ScHfRh2 (space group I4/mmm), spin-orbit: if heavy | Eliashberg theory (on r2SCAN's linear response, with PBEsol's spin-orbit correction) | superconducting temperature by isotropic Eliashberg theory in r2SCAN, with any correction for spin-orbit coupling 0.9 K | superconducting temperature by anisotropic Eliashberg theory in r2SCAN, with any correction for spin-orbit coupling 1.8 K | electron-phonon coupling λ 0.50 | logarithmic mean energy of the phonons that couple 12.5 meV | Sommerfeld coefficient γ in r2SCAN, with any correction for spin-orbit coupling 10.28 mJ/(mol K²) | London penetration depth without defects in r2SCAN, with any correction for spin-orbit coupling 44 nm
Zr2O (space group P312) | isotropic Eliashberg theory in r2SCAN | superconducting temperature by isotropic Eliashberg theory in r2SCAN, with any correction for spin-orbit coupling 3.6 K
V3W5 (space group R-3m), spin-orbit: if heavy | Eliashberg theory (on r2SCAN's linear response, with PBEsol's spin-orbit correction) | superconducting temperature by isotropic Eliashberg theory in r2SCAN, with any correction for spin-orbit coupling 0.0 K | superconducting temperature by anisotropic Eliashberg theory in r2SCAN, with any correction for spin-orbit coupling 0.0 K | electron-phonon coupling λ 0.21 | logarithmic mean energy of the phonons that couple 21.0 meV | Sommerfeld coefficient γ in r2SCAN, with any correction for spin-orbit coupling 11.26 mJ/(mol K²) | product of λ and the phonons' mean square energy in r2SCAN, with any correction for spin-orbit coupling 139 meV²
NaScRh2 (space group Fm-3m), spin-orbit: if heavy | isotropic Eliashberg theory in r2SCAN | superconducting temperature by isotropic Eliashberg theory in r2SCAN, with any correction for spin-orbit coupling 0.0 K
SrPd (space group Pm-3m), spin-orbit: if heavy | isotropic Eliashberg theory in r2SCAN | superconducting temperature by isotropic Eliashberg theory in r2SCAN, with any correction for spin-orbit coupling 0.0 K
Sc5Ru3 (space group P6_3/mcm) | isotropic Eliashberg theory in r2SCAN | superconducting temperature by isotropic Eliashberg theory in r2SCAN, with any correction for spin-orbit coupling 2.2 K
Y3ZrN4 (space group Cmmm) | isotropic Eliashberg theory in r2SCAN | superconducting temperature by isotropic Eliashberg theory in r2SCAN, with any correction for spin-orbit coupling 0.2 K
La2PtGa (space group Amm2), spin-orbit: if heavy | Eliashberg theory (on r2SCAN's linear response, with PBEsol's spin-orbit correction) | superconducting temperature by isotropic Eliashberg theory in r2SCAN, with any correction for spin-orbit coupling 5.1 K | superconducting temperature by anisotropic Eliashberg theory in r2SCAN, with any correction for spin-orbit coupling 5.4 K | electron-phonon coupling λ in r2SCAN, with any correction for spin-orbit coupling 1.03 | logarithmic mean energy of the phonons that couple in r2SCAN, with any correction for spin-orbit coupling 7.2 meV | Sommerfeld coefficient γ in r2SCAN, with any correction for spin-orbit coupling 18.75 mJ/(mol K²) | London penetration depth without defects in r2SCAN, with any correction for spin-orbit coupling 86 nm